Simulation summary

[r²SCAN on HSE06 geometries] alpha-quartz silica, magnesium-nitrogen pair (MgSi–NO), charge -1, spin 1, about C1 symmetry, nucleus: N with 1 Si at 1.76 Å and 1 Mg at 2.12 Å, part of the defect and with the most spin: quadrupole coupling eQVzz/h of ¹⁴N = -5.46 MHz, net spin on the atom (in its Voronoi cell) = 1.781 electrons
[r²SCAN on HSE06 geometries] beta-silicon nitride (P63/m, No. 176), magnesium at the silicon position (MgSi), charge -1, spin 1/2, about Cs symmetry, nucleus: N with 3 Si at 1.72 to 1.74 Å, 2.76 Å from the atom with the most spin, mean of 2 alike: quadrupole coupling eQVzz/h of ¹⁴N = -2.24 MHz, net spin on the atom (in its Voronoi cell) = 0.020 electrons
[PBEsol on HSE06 geometries] GaN (gallium nitride), nitrogen self-interstitial (N_{i}), charge +1, spin 1, about Cs symmetry, nucleus: N with 4 Ga at 1.90 to 1.96 Å, 2.85 Å from the atom with the most spin, mean of 2 alike (remark: the sign means little, as η is near 1): quadrupole coupling eQVzz/h of ¹⁴N = -0.47 MHz
[r²SCAN on HSE06 geometries] AlN (aluminum nitride), nitrogen-on-aluminum antisite (NAl), charge -3, spin 1/2, about C1 symmetry, nucleus: N with 4 Al at 1.80 to 2.10 Å, 2.83 Å from the atom with the most spin: quadrupole coupling eQVzz/h of ¹⁴N = -0.54 MHz, net spin on the atom (in its Voronoi cell) = 0.021 electrons
[r²SCAN on HSE06 geometries] Si2N2O (Cmc21), Al on Si's site next to interstitial H, charge -1, spin 1/2, about C1 symmetry, nucleus: N with 2 Si at 1.68 Å and 1 Al at 1.84 Å, 2.46 Å from the atom with the most spin (remark: this charge is never the stable one; the sign means little, as η is near 1): quadrupole coupling eQVzz/h of ¹⁴N = -1.32 MHz
[PBEsol on HSE06 geometries] HfO2 (Pca21), N on O's site next to a vacancy of O, charge 0, spin 1/2, on the O site with 3 Hf at a mean 2.10 Å and the O site with 4 Hf at a mean 2.18 Å, about C1 symmetry, nucleus: N with 4 Hf at 2.07 to 2.21 Å, part of the defect, 4.47 Å from the atom with the most spin (remark: the electron may be partly the host's own; the sign means little, as η is near 1): quadrupole coupling eQVzz/h of ¹⁴N = -0.72 MHz
[HSE] wurtzite ZnO (P63mc), N on O's site next to interstitial H, charge +1, spin 1/2, about Cs symmetry, nucleus: N with 1 H at 1.03 Å and 3 Zn at 1.98 to 2.30 Å, part of the defect and with the most spin (remark: the sign means little, as η is near 1): quadrupole coupling eQVzz/h of ¹⁴N = 4.78 MHz, field-gradient asymmetry η = 0.97
[DD-PBE0 on HSE06 geometries] anatase (titanium dioxide), nitrogen at the oxygen position (NO), charge +2, spin 1/2, about Cs symmetry, nucleus: N with 1 O at 1.37 Å and 3 Ti at 1.97 to 2.69 Å, part of the defect and with the most spin (remark: this charge is never the stable one; the sign means little, as η is near 1): quadrupole coupling eQVzz/h of ¹⁴N = -4.72 MHz